Computed values

With DFT-PBEsol, we obtain for ScTaC2 (P4/mmm) a volume per atom of 11.3 Å³/atom.
Calculations on CdSnHg2Se4 (Pmmm) with PET-MAD-S 1.6 (machine-learned potential) yield an arithmetic mean of the Voigt and Reuss shear moduli of 22.42 GPa, a Young's modulus (Voigt–Reuss–Hill average) of 59.90 GPa, a ν_VRH of 0.336, a longitudinal sound speed in the polycrystalline material of 3.348 km s⁻¹, an aggregate shear-wave velocity VS of 1.665 km s⁻¹ and a Debye temperature ΘD from the average sound velocity of 192.0 K.
With DFT-PBE, we obtain for MgCdZnO3 (P3m1) (+0.75% uniaxial deformation along [1-100]) (remark: doubtful) a hole conductivity effective mass (directional harmonic mean) of 1.114 m0.
Calculations on InGa5N6 (Cm) with DFT-PBEsol yield a hole conductivity effective mass (directional harmonic mean) of 0.400 m0.
Calculations on BaTaO3 (Pm-3m) ((111) biaxial strain, ε = +2%) with rev-vdW-DF2 yield a volume per atom of 14.1 Å³/atom.
With PET-OMat-S (machine-learned potential), we obtain for GaInNSb (P4/mmm) a bulk modulus K of 71 GPa.
With DFT-PBE, we obtain for ZrTi3O8 (C2/m) a calculated Eg^dir of 2.039 eV.
With PBE+D3(BJ), we obtain for TaZrS4 (P-6m2) (cell parameters taken from TaMoS4) a mean nearest-neighbour distance of 2.472 Å and an avg. NN distance at the Zr site (6 neighbors) of 2.496 Å.